First-principles data

Compound, System, Theory, Length of the new C-Cl bond in the product (shorter of two) [Å], Length of the new C-Cl bond in the product (longer of two) [Å]
"diamond(100)-(2×1), with one H on each dimer atom", "etch step (*C)2(*CH)CH + Cl2(g) → (*C)2CHCl + *CHCl (Cl2 breaking the C-C dimer bond), 1.01 nm² cell", r2SCAN+rVV10, 1.83, 1.83